First-principles data

With GGA-PBEsol, we obtain for η-Ti₃N₂(112̄0) surface (6.0 Å film) a work function of 3.16 eV.
With GGA-PBEsol, we obtain for Pb3 S1 Se1 Te1(100) surface in #12 (6.5 Å film) a work function of 4.34 eV.
Calculations on Sc4 Se1 Te4(110) surface in #12 (11.3 Å film) with GGA-PBEsol yield a work function of 3.78 eV.
With r²SCAN+D3(BJ), we obtain for the (101̄0) surface of hafnium iridium aluminum silicide Hf₃IrAl₃Si₂ in #189 (17.0 Å film) a work function of 3.57 eV.
With r²SCAN, we obtain for a thin (101̄0)-oriented layer of Nb-Co-Sn compound Nb₂Co₃Sn (about 9 Å thick (on the ordered crystal's own axes), with Pt for the outermost Co) a work function of 4.65 eV.
With HISS, we obtain for a thin (101)-oriented layer of Ta-W-Zn compound Ta₅W₄Zn (about 13 Å thick ({510} on the underlying cubic axes), with Hf for the outermost Ta) a work function of 3.82 eV.
Calculations on the (001) surface of Pt-Cu-Zn compound PtCu₃Zn in #12 (16.5 Å film) with vdW-DF-C09 yield a work function of 3.98 eV.
Calculations on the (110) surface of Mg-La compound Mg₈La in #139 (13.6 Å film) with GGA-PBEsol yield a work function of 3.43 eV.
With r²SCAN, we obtain for C2 N1 Ti6(100) surface in #136 (9.9 Å film) a work function of 2.96 eV.
Calculations on the (110) surface of Pd-Sn compound Pd₅Sn in #67 (4.5 Å film) with HSE yield a work function of 4.97 eV.
With HISS, we obtain for the (110) surface of Hf-Nb-Ag compound Hf₂NbAg in #123 (4.8 Å film) a work function of 4.16 eV.
Calculations on the (11-20) surface of Ti4SnN2O in P-6m2 (4.6 Å film) with DFT-LDA yield a work function of 3.46 eV.
With mTASK, we obtain for the (110) surface of Zr3Pd2In in P4/mmm (8.9 Å film) a work function of 3.29 eV.
Calculations on the (101̄0) surface of molybdenum nickel arsenide MoNiAs in #189 (10.3 Å film) with GGA-PBEsol yield a work function of 4.30 eV.
With HSE, we obtain for the (010) surface of lanthanum platinum copper germanide La₂PtCuGe₄ in #38 (8.7 Å film) a work function of 3.77 eV.
Calculations on a 2D form of hafnium tantalum selenide Hf₂TaSe₆ with rMS-RPBEl yield a work function of 4.77 eV.